Relaxed structures from a DFT study of interstitial Ni at the Si core of the basal 90° Shockley partial in SiC (P63mc)

They can include metastable forms and reference structures, such as a clean host or a free molecule. Learned potentials proposed many of the starting structures, and made any amorphous part.

The defect in the dipole's cell (C448NiSi448, charge +1, net moment 1 μB), relaxed in r2SCAN:
897
Lattice="19.5304 -20.1947 -1.4829 17.7455 20.1947 1.5496 0 0 12.3107" pbc="T T T"
C 7.016 -2.977 -0.084
Si 5.337 -2.251 -0.101
C 19.101 -17.97 -0.021
Si 20.901 -17.344 -0.026
C 15.686 -15.428 0.002
C 20.982 -15.45 -0.005
Si 17.461 -14.802 0.002
Si 22.775 -14.826 -0.001
C 17.498 -12.908 0.019
C 22.815 -12.92 0.023
Si 15.735 -12.278 0.021
Si 21.043 -12.284 0.023
Si 26.39 -12.319 0.044
C 10.43 -10.416 0.03
C 15.738 -10.398 0.036
C 21.056 -10.386 0.039
C 26.403 -10.4 0.049
Si 13.965 -9.781 0.037
Si 19.276 -9.758 0.041
Si 24.624 -9.75 0.045
C 8.652 -7.949 0.008
Si 10.424 -7.356 0.04
C 31.83 -5.331 0.031
Si 6.94 -4.85 -0.031
Si 28.26 -4.671 0.041
C 28.346 -2.776 0.021
C 33.751 -2.818 0.006
Si 26.565 -2.174 0.05
Si 31.987 -2.166 -0.002
C 13.945 -7.902 0.052
C 19.258 -7.86 0.056
C 24.627 -7.829 0.056
C 29.984 -7.843 0.051
Si 15.701 -7.259 0.059
Si 21.031 -7.227 0.058
Si 26.415 -7.193 0.058
C 10.417 -5.508 0.062
C 15.651 -5.375 0.08
C 20.981 -5.332 0.073
C 26.422 -5.27 0.066
Si 12.143 -4.819 0.082
Si 17.397 -4.726 0.08
Si 22.75 -4.69 0.072
C 12.087 -2.935 0.127
C 17.281 -2.832 0.099
C 22.626 -2.792 0.091
Si 15.482 -2.218 0.114
Si 20.789 -2.178 0.092
C 15.252 -0.333 0.141
C 20.559 -0.291 0.107
Si 18.748 0.332 0.111
Si 10.323 -2.407 0.154
C 27.046 -0.254 0.177
Si 13.423 0.278 0.191
C 9.898 -0.574 0.449
Ni 25.23 -0.6 1.018
C 8.311 -0.558 1.1
Si 7.894 -2.39 1.442
C 2.932 -0.316 1.42
C 29.707 -0.24 1.447
Si 4.76 0.294 1.37
C 4.937 2.185 1.433
Si 6.776 2.767 1.439
Si 18.248 -17.332 1.522
C 23.655 -15.47 1.534
C 18.327 -15.44 1.538
Si 14.839 -14.771 1.546
Si 20.11 -14.81 1.538
Si 7.771 -7.346 1.54
C 7.784 -5.492 1.522
C 4.442 -2.873 1.451
Si 2.718 -2.211 1.456
Si 34.683 -2.189 1.541
C 34.882 -0.294 1.511
Si 36.687 0.333 1.515
Si 31.459 0.37 1.497
C 31.588 2.264 1.536
Si 33.362 2.879 1.535
C 6.818 4.676 1.494
C 12.212 9.77 1.55
Si 10.436 10.425 1.542
C 15.805 12.309 1.533
C 21.103 12.29 1.536
Si 17.589 12.934 1.53
Si 22.875 12.893 1.537
Si 12.253 12.96 1.529
C 17.651 14.826 1.511
C 22.913 14.768 1.514
Si 14.114 15.478 1.51
Si 19.442 15.455 1.505
C 19.56 17.351 1.475
Si 17.818 17.996 1.48
C 14.86 -12.891 1.56
C 20.152 -12.91 1.558
C 25.488 -12.946 1.576
Si 13.093 -12.271 1.563
Si 18.384 -12.282 1.56
Si 23.714 -12.295 1.567
C 13.09 -10.406 1.574
C 18.391 -10.392 1.576
C 23.729 -10.387 1.581
Si 11.315 -9.806 1.572
Si 16.616 -9.765 1.579
Si 21.948 -9.751 1.581
Si 27.296 -9.756 1.592
C 11.306 -7.945 1.58
C 16.594 -7.874 1.595
C 21.941 -7.841 1.594
C 27.308 -7.828 1.598
Si 13.058 -7.299 1.594
Si 18.358 -7.241 1.598
Si 23.722 -7.203 1.596
Si 29.1 -7.203 1.599
C 13.024 -5.425 1.617
C 18.304 -5.352 1.615
C 23.694 -5.289 1.605
C 29.13 -5.284 1.598
Si 9.547 -4.917 1.602
Si 14.756 -4.753 1.623
Si 20.063 -4.71 1.615
Si 30.958 -4.69 1.578
Si 25.485 -4.636 1.596
C 19.943 -2.814 1.631
C 31.054 -2.792 1.563
C 25.453 -2.698 1.617
Si 18.126 -2.199 1.638
Si 23.489 -2.173 1.615
Si 29.289 -2.106 1.552
C 23.281 -0.253 1.635
Si 21.418 0.364 1.627
C 10.507 2.084 1.646
C 15.931 2.203 1.64
C 21.232 2.246 1.626
Si 12.299 2.768 1.642
Si 17.688 2.845 1.627
Si 22.946 2.936 1.646
Si 28.173 3.034 1.569
C 12.234 4.67 1.6
C 17.608 4.731 1.603
C 22.904 4.8 1.616
C 28.178 4.874 1.564
Si 8.625 5.284 1.56
Si 14.016 5.331 1.597
Si 19.369 5.377 1.6
Si 24.654 5.452 1.608
Si 29.949 5.451 1.562
C 8.636 7.216 1.553
C 13.992 7.237 1.575
C 19.336 7.267 1.581
C 24.64 7.315 1.585
C 29.954 7.318 1.572
Si 12.205 7.858 1.567
Si 17.555 7.885 1.575
Si 22.864 7.909 1.582
Si 28.18 7.923 1.574
C 17.552 9.774 1.556
C 22.857 9.777 1.565
Si 15.778 10.407 1.551
Si 21.089 10.406 1.557
Si 26.4 10.385 1.57
C 9.561 -3.087 1.665
C 14.654 -2.86 1.651
Si 12.869 -2.261 1.675
C 17.915 -0.313 1.652
Si 16.098 0.311 1.671
C 26.428 2.41 1.655
C 12.575 -0.379 1.757
Si 10.703 0.185 1.889
Si 26.828 0.635 1.985
Si 7.492 0.207 2.748
C 5.62 -0.358 2.88
Si 28.937 0.572 2.925
Si 6.939 -4.849 3.046
C 7.015 -2.977 2.994
Si 5.337 -2.251 2.977
C 32.275 -0.274 3.039
Si 2.075 0.323 2.969
C 7.683 2.105 2.968
C 2.239 2.215 2.99
Si 4.055 2.827 2.981
Si 5.929 5.331 3.035
C 20.295 14.811 3.049
Si 22.075 15.426 3.044
Si 16.789 15.465 3.047
C 16.906 17.362 3.025
C 19.103 -17.969 3.059
Si 20.901 -17.344 3.053
C 15.691 -15.424 3.081
C 20.982 -15.449 3.074
Si 17.465 -14.8 3.081
Si 22.776 -14.826 3.077
C 17.501 -12.907 3.097
C 22.815 -12.919 3.101
Si 15.738 -12.274 3.101
Si 21.043 -12.284 3.1
Si 26.389 -12.318 3.123
C 10.43 -10.415 3.109
C 15.739 -10.396 3.116
C 21.056 -10.387 3.116
C 26.402 -10.399 3.127
Si 13.965 -9.779 3.117
Si 19.276 -9.758 3.119
Si 24.624 -9.748 3.123
C 8.652 -7.949 3.086
C 13.945 -7.901 3.131
C 19.259 -7.859 3.134
C 24.625 -7.826 3.134
C 29.987 -7.845 3.137
Si 10.424 -7.356 3.118
Si 15.701 -7.259 3.137
Si 21.032 -7.227 3.136
Si 26.409 -7.18 3.134
C 10.417 -5.508 3.14
C 20.985 -5.33 3.149
C 31.834 -5.333 3.12
C 26.399 -5.245 3.142
Si 28.207 -4.597 3.119
C 33.762 -2.821 3.091
C 28.211 -2.616 3.099
Si 32.005 -2.163 3.087
Si 34.059 0.346 3.058
C 34.209 2.237 3.072
C 29.04 2.425 3.09
Si 9.541 2.691 3.137
Si 30.79 2.96 3.083
C 9.526 4.624 3.116
C 14.931 4.71 3.142
C 20.267 4.748 3.143
C 25.54 4.845 3.146
C 30.821 4.827 3.095
Si 11.317 5.293 3.129
Si 16.702 5.358 3.137
Si 22.016 5.408 3.149
Si 27.298 5.474 3.112
C 11.311 7.216 3.108
C 16.669 7.255 3.116
C 21.99 7.286 3.125
C 27.293 7.331 3.112
Si 9.531 7.859 3.093
Si 14.883 7.872 3.111
Si 20.214 7.896 3.117
Si 25.519 7.923 3.121
C 9.541 9.781 3.083
C 14.885 9.77 3.093
C 20.207 9.776 3.098
C 25.512 9.78 3.111
Si 13.109 10.409 3.087
Si 18.438 10.409 3.092
Si 23.739 10.395 3.101
C 13.135 12.321 3.073
C 18.461 12.303 3.072
C 23.743 12.265 3.081
Si 14.928 12.94 3.069
Si 20.238 12.924 3.071
C 14.987 14.836 3.053
C 15.651 -5.375 3.157
Si 12.143 -4.82 3.16
Si 17.397 -4.727 3.157
Si 22.757 -4.689 3.152
C 12.087 -2.935 3.205
C 17.281 -2.834 3.175
C 22.65 -2.786 3.167
Si 10.323 -2.408 3.232
Si 15.482 -2.219 3.191
Si 20.805 -2.181 3.165
Si 26.284 -2.089 3.219
C 15.251 -0.334 3.217
C 20.604 -0.295 3.169
Si 18.771 0.331 3.178
Si 24.066 0.405 3.241
C 13.24 2.17 3.193
C 18.597 2.221 3.167
C 23.859 2.283 3.167
Si 15.011 2.819 3.174
Si 20.341 2.864 3.166
Si 25.563 2.991 3.189
Si 13.422 0.278 3.268
C 25.879 -0.221 3.358
C 9.897 -0.574 3.527
C 8.31 -0.558 4.178
Si 4.76 0.294 4.448
C 4.442 -2.873 4.529
Si 7.894 -2.39 4.52
Si 2.719 -2.211 4.535
C 2.931 -0.316 4.499
C 29.659 -0.198 4.473
C 4.936 2.185 4.512
Si 6.776 2.767 4.517
C 18.008 19.893 4.537
Si 18.245 -17.332 4.602
C 23.655 -15.47 4.612
C 18.327 -15.441 4.617
Si 14.832 -14.777 4.622
Si 20.11 -14.811 4.617
C 14.856 -12.895 4.637
C 20.152 -12.911 4.636
Si 13.092 -12.273 4.641
Si 18.384 -12.282 4.639
Si 23.713 -12.295 4.645
Si 7.771 -7.346 4.618
C 7.784 -5.492 4.6
C 31.02 -2.768 4.629
Si 34.687 -2.189 4.623
Si 29.239 -2.059 4.611
C 34.892 -0.293 4.601
Si 36.691 0.334 4.599
Si 31.444 0.384 4.56
C 31.596 2.274 4.613
Si 33.369 2.883 4.616
Si 28.173 3.031 4.637
C 6.818 4.676 4.572
C 28.176 4.874 4.641
Si 8.625 5.284 4.637
Si 29.95 5.455 4.637
C 8.636 7.216 4.631
C 29.954 7.321 4.649
Si 12.204 7.859 4.645
C 12.212 9.77 4.629
C 17.552 9.774 4.634
C 22.858 9.776 4.642
Si 10.436 10.425 4.624
Si 15.778 10.407 4.629
Si 21.089 10.406 4.634
Si 26.4 10.385 4.648
C 15.806 12.308 4.611
C 21.103 12.29 4.614
Si 17.59 12.933 4.608
Si 22.875 12.893 4.615
Si 12.255 12.96 4.613
C 17.652 14.825 4.589
C 22.913 14.768 4.591
Si 14.118 15.476 4.593
Si 19.442 15.455 4.583
C 19.561 17.352 4.553
Si 17.819 17.996 4.559
C 25.488 -12.946 4.654
C 13.089 -10.407 4.653
C 18.391 -10.392 4.655
C 23.729 -10.387 4.658
Si 11.315 -9.807 4.651
Si 16.616 -9.765 4.658
Si 21.946 -9.753 4.659
Si 27.295 -9.752 4.668
C 11.306 -7.946 4.658
C 16.594 -7.874 4.673
C 21.936 -7.846 4.672
C 27.304 -7.819 4.672
Si 13.058 -7.299 4.672
Si 18.358 -7.242 4.676
Si 23.715 -7.209 4.676
Si 29.092 -7.183 4.669
C 13.024 -5.426 4.695
C 18.305 -5.352 4.691
C 23.678 -5.305 4.688
C 29.109 -5.246 4.661
Si 9.547 -4.917 4.68
Si 14.757 -4.753 4.701
Si 20.063 -4.711 4.691
Si 30.943 -4.671 4.651
Si 25.459 -4.647 4.697
C 9.561 -3.087 4.743
C 14.655 -2.861 4.728
C 19.946 -2.815 4.702
C 25.37 -2.744 4.73
Si 18.129 -2.2 4.711
Si 23.505 -2.148 4.718
C 17.921 -0.314 4.717
C 23.23 -0.267 4.747
Si 16.101 0.311 4.741
Si 21.419 0.35 4.723
C 10.506 2.084 4.723
C 15.931 2.203 4.715
C 21.241 2.239 4.703
C 26.432 2.393 4.723
Si 12.298 2.768 4.719
Si 17.689 2.843 4.703
Si 22.975 2.894 4.709
C 12.233 4.67 4.677
C 17.607 4.73 4.679
C 22.913 4.774 4.683
Si 14.015 5.331 4.675
Si 19.368 5.375 4.676
Si 24.656 5.445 4.682
C 13.991 7.237 4.653
C 19.335 7.265 4.657
C 24.639 7.31 4.662
Si 17.555 7.885 4.653
Si 22.866 7.909 4.659
Si 28.18 7.924 4.653
Si 12.869 -2.261 4.753
C 12.574 -0.379 4.833
Si 10.702 0.185 4.966
Si 26.641 0.552 4.979
Si 7.493 0.207 5.826
Si 28.839 0.548 5.949
C 5.621 -0.358 5.957
Si 2.075 0.323 6.049
C 7.683 2.105 6.046
C 19.099 -17.97 6.139
Si 20.899 -17.345 6.131
Si 6.94 -4.85 6.124
C 7.016 -2.977 6.072
Si 5.338 -2.251 6.055
C 32.244 -0.268 6.112
Si 34.042 0.347 6.135
C 2.239 2.215 6.07
Si 4.054 2.827 6.06
Si 5.929 5.331 6.113
Si 14.929 12.94 6.149
Si 20.238 12.924 6.148
C 14.989 14.836 6.133
C 20.295 14.811 6.127
Si 22.076 15.426 6.122
Si 16.79 15.465 6.126
C 16.908 17.362 6.105
C 20.981 -15.45 6.152
C 15.683 -15.428 6.159
Si 17.459 -14.803 6.159
Si 22.775 -14.826 6.155
C 17.498 -12.909 6.175
C 22.815 -12.92 6.179
Si 15.735 -12.279 6.179
Si 21.042 -12.286 6.179
Si 26.389 -12.317 6.2
C 10.429 -10.419 6.187
C 15.738 -10.399 6.194
C 21.055 -10.389 6.194
C 26.402 -10.398 6.204
Si 13.965 -9.782 6.196
Si 19.275 -9.759 6.197
Si 24.623 -9.749 6.201
C 8.652 -7.95 6.163
C 13.946 -7.903 6.209
C 19.256 -7.861 6.212
C 24.622 -7.829 6.212
C 29.982 -7.833 6.207
Si 10.424 -7.356 6.196
Si 15.701 -7.26 6.215
Si 21.028 -7.229 6.214
Si 26.408 -7.183 6.215
C 10.417 -5.508 6.217
C 15.651 -5.375 6.235
C 20.977 -5.335 6.228
C 26.395 -5.259 6.226
C 31.826 -5.325 6.191
Si 12.143 -4.819 6.238
Si 17.398 -4.727 6.235
Si 22.746 -4.691 6.231
Si 28.192 -4.585 6.195
C 22.628 -2.794 6.246
C 33.748 -2.816 6.164
C 28.181 -2.605 6.171
Si 20.795 -2.182 6.245
Si 31.983 -2.157 6.158
C 20.56 -0.299 6.245
C 18.593 2.22 6.242
C 34.205 2.238 6.154
C 23.855 2.271 6.25
C 29.004 2.394 6.158
Si 9.542 2.691 6.215
Si 15.01 2.819 6.25
Si 20.339 2.863 6.235
Si 30.767 2.942 6.155
C 9.526 4.624 6.194
C 14.93 4.71 6.218
C 20.266 4.747 6.216
C 25.538 4.837 6.221
C 30.809 4.814 6.171
Si 11.317 5.294 6.207
Si 16.701 5.358 6.213
Si 22.019 5.397 6.215
Si 27.296 5.469 6.188
C 11.31 7.217 6.186
C 16.669 7.254 6.193
C 21.991 7.279 6.198
C 27.292 7.327 6.191
Si 9.53 7.859 6.171
Si 14.883 7.872 6.189
Si 20.215 7.894 6.193
Si 25.519 7.92 6.198
C 9.539 9.782 6.161
C 14.885 9.77 6.171
C 20.208 9.775 6.175
C 25.512 9.778 6.188
Si 13.109 10.41 6.166
Si 18.439 10.408 6.17
Si 23.74 10.395 6.178
C 13.137 12.32 6.153
C 18.462 12.303 6.15
C 23.743 12.265 6.159
C 12.087 -2.935 6.283
C 17.284 -2.834 6.251
Si 10.323 -2.407 6.309
Si 15.483 -2.219 6.267
Si 26.234 -2.075 6.281
C 15.25 -0.334 6.289
Si 13.422 0.278 6.343
Si 18.754 0.328 6.254
Si 24.032 0.381 6.311
C 13.239 2.17 6.269
Si 25.56 2.978 6.257
C 25.824 -0.219 6.453
C 9.898 -0.574 6.604
C 8.311 -0.558 7.256
C 29.602 -0.2 7.533
Si 4.761 0.294 7.526
C 4.442 -2.873 7.607
Si 7.894 -2.39 7.597
Si 2.719 -2.211 7.613
C 2.934 -0.316 7.577
Si 31.397 0.382 7.629
C 4.937 2.185 7.589
Si 6.777 2.767 7.595
C 6.818 4.675 7.65
C 19.562 17.352 7.632
Si 17.82 17.997 7.638
C 18.008 19.893 7.62
Si 18.237 -17.335 7.68
C 23.655 -15.471 7.69
C 18.322 -15.443 7.695
Si 14.823 -14.785 7.7
Si 20.107 -14.812 7.695
C 14.852 -12.902 7.715
C 20.15 -12.912 7.714
C 25.488 -12.946 7.731
Si 13.087 -12.28 7.72
Si 18.382 -12.284 7.717
Si 23.713 -12.296 7.722
C 13.088 -10.413 7.731
C 18.391 -10.394 7.733
C 23.728 -10.388 7.736
Si 11.315 -9.808 7.728
Si 16.615 -9.767 7.736
Si 21.946 -9.754 7.736
Si 27.296 -9.754 7.746
C 11.306 -7.947 7.735
Si 7.771 -7.347 7.696
Si 13.058 -7.299 7.749
Si 29.09 -7.183 7.743
C 7.785 -5.493 7.678
C 29.105 -5.245 7.733
Si 30.937 -4.67 7.725
C 31.007 -2.768 7.702
Si 34.678 -2.188 7.697
Si 29.217 -2.063 7.679
C 34.871 -0.293 7.681
Si 36.681 0.334 7.678
C 31.576 2.268 7.689
Si 33.354 2.878 7.693
Si 28.154 3.014 7.713
C 28.17 4.86 7.719
Si 8.625 5.284 7.715
Si 19.366 5.377 7.749
Si 29.942 5.445 7.714
C 8.635 7.215 7.709
C 13.991 7.238 7.731
C 19.335 7.267 7.733
C 24.639 7.307 7.739
C 29.951 7.314 7.727
Si 12.204 7.86 7.723
Si 17.554 7.885 7.729
Si 22.866 7.908 7.732
Si 28.178 7.918 7.732
C 12.21 9.772 7.706
C 17.552 9.774 7.712
C 22.858 9.776 7.718
Si 10.434 10.43 7.698
Si 15.779 10.407 7.707
Si 21.09 10.405 7.711
Si 26.4 10.383 7.726
C 15.807 12.308 7.689
C 21.104 12.289 7.691
Si 17.59 12.934 7.686
Si 22.876 12.893 7.693
Si 12.252 12.966 7.687
C 17.653 14.825 7.668
C 22.913 14.768 7.669
Si 14.112 15.48 7.667
Si 19.443 15.455 7.661
C 16.594 -7.876 7.752
C 21.934 -7.847 7.75
C 27.304 -7.823 7.75
Si 18.357 -7.242 7.754
Si 23.713 -7.21 7.753
C 13.025 -5.425 7.773
C 18.303 -5.352 7.771
C 23.674 -5.307 7.767
Si 9.547 -4.917 7.757
Si 14.757 -4.753 7.778
Si 20.061 -4.711 7.771
Si 25.455 -4.652 7.773
C 9.562 -3.087 7.82
C 14.656 -2.859 7.806
C 19.942 -2.817 7.785
C 25.352 -2.75 7.804
Si 12.87 -2.261 7.83
Si 18.125 -2.198 7.79
Si 23.483 -2.153 7.792
C 17.901 -0.314 7.792
C 23.162 -0.276 7.8
Si 16.092 0.31 7.818
Si 21.373 0.349 7.787
C 10.507 2.084 7.801
C 15.927 2.203 7.792
C 21.227 2.24 7.776
C 26.41 2.39 7.804
Si 12.299 2.768 7.796
Si 17.684 2.844 7.776
Si 22.96 2.896 7.774
C 12.234 4.67 7.755
C 17.605 4.731 7.755
C 22.907 4.776 7.756
Si 14.016 5.331 7.752
Si 24.653 5.44 7.755
C 12.577 -0.378 7.911
Si 10.704 0.185 8.043
Si 26.58 0.547 8.057
Si 7.493 0.207 8.904
C 5.622 -0.358 9.035
Si 28.771 0.525 9.027
C 7.016 -2.978 9.15
Si 5.338 -2.251 9.133
Si 2.075 0.322 9.124
C 7.684 2.105 9.124
C 2.239 2.214 9.146
Si 4.054 2.827 9.137
C 19.099 -17.971 9.213
Si 20.899 -17.345 9.207
C 20.981 -15.451 9.229
C 15.677 -15.434 9.236
Si 17.455 -14.806 9.237
Si 22.775 -14.827 9.232
C 8.652 -7.95 9.241
Si 6.94 -4.85 9.202
C 33.744 -2.813 9.238
C 28.177 -2.617 9.249
Si 31.977 -2.161 9.229
C 32.192 -0.268 9.196
Si 34.015 0.346 9.216
C 34.191 2.235 9.231
C 28.983 2.368 9.235
Si 30.746 2.929 9.232
C 30.799 4.802 9.249
Si 5.929 5.331 9.19
Si 9.531 7.859 9.248
C 9.539 9.781 9.236
C 14.885 9.77 9.248
Si 13.109 10.41 9.242
Si 18.438 10.409 9.247
C 13.136 12.322 9.226
C 18.462 12.303 9.228
C 23.744 12.264 9.237
Si 14.928 12.941 9.224
Si 20.238 12.923 9.226
C 14.987 14.838 9.207
C 20.295 14.811 9.204
Si 22.076 15.426 9.2
Si 16.788 15.466 9.202
C 16.903 17.364 9.18
C 17.496 -12.911 9.253
C 22.815 -12.92 9.256
Si 15.732 -12.282 9.256
Si 21.042 -12.286 9.256
Si 26.39 -12.319 9.277
C 10.43 -10.419 9.263
C 15.737 -10.401 9.271
C 21.056 -10.388 9.272
C 26.402 -10.4 9.281
Si 13.964 -9.782 9.271
Si 19.276 -9.759 9.274
Si 24.623 -9.75 9.278
C 13.946 -7.903 9.286
C 19.258 -7.86 9.29
C 24.623 -7.83 9.289
C 29.986 -7.845 9.276
Si 10.425 -7.356 9.273
Si 15.701 -7.259 9.293
Si 21.03 -7.227 9.292
Si 26.408 -7.187 9.292
C 10.417 -5.508 9.295
C 15.651 -5.375 9.313
C 20.98 -5.331 9.308
C 26.395 -5.262 9.303
C 31.828 -5.328 9.262
Si 12.144 -4.819 9.315
Si 17.397 -4.726 9.313
Si 22.751 -4.686 9.312
Si 28.192 -4.598 9.27
C 17.281 -2.832 9.331
C 22.639 -2.786 9.34
Si 15.482 -2.217 9.346
Si 20.791 -2.178 9.327
Si 26.221 -2.082 9.34
C 20.52 -0.297 9.314
Si 18.731 0.329 9.327
Si 23.935 0.381 9.336
C 13.24 2.17 9.348
C 18.583 2.222 9.317
C 23.826 2.279 9.323
Si 9.542 2.691 9.292
Si 15.01 2.819 9.328
Si 20.325 2.869 9.305
Si 25.536 2.98 9.327
C 9.526 4.624 9.272
C 14.931 4.71 9.297
C 20.261 4.752 9.291
C 25.53 4.834 9.301
Si 11.318 5.293 9.285
Si 16.702 5.358 9.291
Si 22.01 5.413 9.282
Si 27.294 5.451 9.27
C 11.31 7.216 9.263
C 16.67 7.255 9.271
C 21.988 7.289 9.271
C 27.293 7.314 9.271
Si 14.883 7.872 9.267
Si 20.212 7.897 9.269
Si 25.519 7.916 9.275
C 20.207 9.777 9.253
C 25.513 9.775 9.265
Si 23.74 10.392 9.255
C 12.088 -2.934 9.36
Si 10.324 -2.408 9.387
C 15.251 -0.333 9.371
Si 13.423 0.278 9.423
C 25.706 -0.241 9.499
C 9.898 -0.574 9.682
C 8.312 -0.558 10.333
Si 4.761 0.294 10.603
C 4.442 -2.873 10.684
Si 7.894 -2.39 10.675
Si 2.719 -2.211 10.69
C 2.933 -0.316 10.653
C 34.877 -0.295 10.746
C 29.471 -0.208 10.664
Si 36.683 0.333 10.749
Si 31.349 0.381 10.724
C 4.937 2.185 10.667
Si 6.777 2.767 10.672
C 6.818 4.675 10.727
C 17.652 14.826 10.744
C 22.914 14.767 10.747
Si 14.111 15.48 10.742
Si 19.442 15.455 10.738
C 19.56 17.351 10.709
Si 17.818 17.996 10.713
C 18.008 19.892 10.693
Si 18.242 -17.335 10.754
C 23.655 -15.47 10.767
C 18.324 -15.443 10.771
Si 14.82 -14.792 10.778
Si 20.108 -14.812 10.771
C 14.849 -12.906 10.793
C 20.151 -12.912 10.791
C 25.488 -12.946 10.809
Si 13.088 -12.278 10.794
Si 18.382 -12.283 10.793
Si 23.713 -12.296 10.8
C 13.088 -10.411 10.806
C 18.391 -10.393 10.809
C 23.729 -10.388 10.814
Si 11.315 -9.808 10.804
Si 16.616 -9.766 10.812
Si 21.947 -9.752 10.814
Si 27.296 -9.758 10.823
C 11.306 -7.946 10.812
C 16.594 -7.875 10.828
C 21.939 -7.843 10.828
C 27.307 -7.83 10.826
Si 7.771 -7.347 10.773
Si 13.058 -7.299 10.826
Si 18.358 -7.241 10.831
Si 23.719 -7.207 10.83
Si 29.098 -7.203 10.811
C 7.785 -5.493 10.755
C 18.303 -5.351 10.848
C 23.688 -5.297 10.846
C 29.124 -5.285 10.794
Si 9.547 -4.917 10.835
Si 20.061 -4.709 10.849
Si 30.946 -4.682 10.798
C 31.024 -2.773 10.771
Si 34.679 -2.189 10.772
Si 29.239 -2.105 10.754
C 23.076 -0.262 10.84
Si 21.321 0.357 10.847
C 21.21 2.251 10.848
C 31.556 2.262 10.769
Si 28.138 2.949 10.802
Si 33.344 2.873 10.772
Si 22.925 2.953 10.827
C 12.234 4.67 10.833
C 17.607 4.732 10.835
C 22.895 4.81 10.823
C 28.159 4.817 10.805
Si 8.625 5.284 10.792
Si 14.016 5.33 10.83
Si 19.367 5.378 10.829
Si 24.651 5.448 10.833
Si 29.931 5.426 10.794
C 8.636 7.215 10.786
C 13.992 7.237 10.808
C 19.336 7.267 10.812
C 24.639 7.311 10.817
C 29.946 7.3 10.806
Si 12.205 7.858 10.8
Si 17.555 7.885 10.808
Si 22.864 7.908 10.811
Si 28.178 7.918 10.807
C 12.212 9.77 10.782
C 17.552 9.774 10.789
C 22.857 9.775 10.796
Si 10.436 10.424 10.772
Si 15.778 10.407 10.784
Si 21.089 10.405 10.789
Si 26.4 10.383 10.803
C 15.806 12.308 10.766
C 21.103 12.289 10.769
Si 17.589 12.934 10.763
Si 22.876 12.892 10.77
Si 12.253 12.962 10.761
C 13.024 -5.425 10.85
Si 14.757 -4.752 10.856
Si 25.478 -4.648 10.856
C 9.562 -3.087 10.898
C 14.655 -2.859 10.884
C 19.938 -2.813 10.865
C 25.425 -2.725 10.909
Si 12.87 -2.26 10.908
Si 18.123 -2.196 10.87
Si 23.502 -2.131 10.888
C 17.909 -0.311 10.883
Si 16.095 0.311 10.902
C 10.507 2.084 10.879
C 15.928 2.204 10.872
C 26.376 2.357 10.884
Si 12.299 2.768 10.875
Si 17.685 2.844 10.857
C 12.576 -0.378 10.99
Si 10.703 0.185 11.122
Si 26.083 0.547 11.14
Si 7.493 0.207 11.981
C 5.621 -0.358 12.113
C 32.228 -0.273 12.249
Si 2.075 0.322 12.201
C 7.684 2.105 12.201
C 2.239 2.214 12.223
Si 4.054 2.827 12.214
Si 34.034 0.344 12.278
Si 28.809 0.417 12.287
Si 23.833 0.591 12.268
C 34.198 2.234 12.303
C 28.956 2.301 12.338
Si 30.735 2.904 12.319
C 9.526 4.624 12.349
C 30.79 4.785 12.331
Si 5.929 5.331 12.268
Si 27.297 5.466 12.343
C 11.311 7.216 12.341
C 16.67 7.255 12.35
C 27.293 7.324 12.344
Si 9.531 7.858 12.325
Si 14.883 7.872 12.344
Si 20.213 7.896 12.349
C 9.541 9.78 12.313
C 14.885 9.77 12.326
C 20.207 9.776 12.331
C 25.513 9.778 12.343
Si 13.109 10.409 12.319
Si 18.438 10.409 12.325
Si 23.739 10.393 12.334
C 13.135 12.32 12.303
C 18.461 12.303 12.305
C 23.743 12.264 12.314
Si 14.927 12.941 12.301
Si 20.238 12.924 12.304
C 14.986 14.838 12.284
C 20.295 14.811 12.282
Si 22.076 15.426 12.277
Si 16.788 15.465 12.279
C 16.903 17.363 12.257
C 13.24 2.17 12.426
C 18.59 2.223 12.401
C 23.781 2.409 12.387
Si 9.542 2.691 12.37
Si 15.011 2.819 12.408
Si 20.333 2.871 12.392
Si 25.543 3.002 12.424
C 14.931 4.71 12.375
C 20.265 4.752 12.375
C 25.535 4.849 12.381
Si 11.318 5.293 12.362
Si 16.702 5.358 12.37
Si 22.014 5.41 12.374
C 21.99 7.286 12.355
Si 25.519 7.92 12.352
C 18.008 19.892 13.768
